First-principles data

1. TaAg$_{5}$ (C2/m): EAM (force field) lowest Γ-point phonon frequency excluding acoustic modes (imaginary reported as negative) 28.11 cm^-1
2. CuGaSiTe$_{4}$ (I$\bar{4}$): MACE-MPA-0 (machine-learned potential) lowest Γ-point phonon frequency excluding acoustic modes (imaginary reported as negative) 59.24 cm^-1
3. KBaBi (F-43m): SOGGA lowest Γ-point phonon frequency excluding acoustic modes (imaginary reported as negative) 80.11 cm^-1, birefringence n$_{∥}$ − n$_{⊥}$ relative to the optic axis 0.000
4. HfZrSi2 (P4/mmm): PBEsol lowest Γ-point phonon frequency excluding acoustic modes (imaginary reported as negative) 93.46 cm^-1